Simulation summary

At the r2SCAN+rVV10 with HSE06 band edges level, Tl (0001)/corundum-type Al2O3 (01−12) shows an electron barrier of 3.70 eV.
At the r2SCAN with HSE06 band edges level, PtIn2 on ZnTe(001) (remark: this method failed its lab check) shows an electron barrier of 1.27 eV and a hole barrier of 0.69 eV.